Calculated properties

- triclinic Ni<sub>6</sub>Au<sub>2</sub>Sn<sub>4</sub>BiSb (P1): r2SCAN+rVV10 (remark: doubtful: it includes the strain energy of another functional's geometry) excess enthalpy over a mechanical mixture of Cm Ni<sub>3</sub>AuSn<sub>2</sub>Sb and Cm Ni<sub>3</sub>AuSn<sub>2</sub>Bi 0.513 meV/atom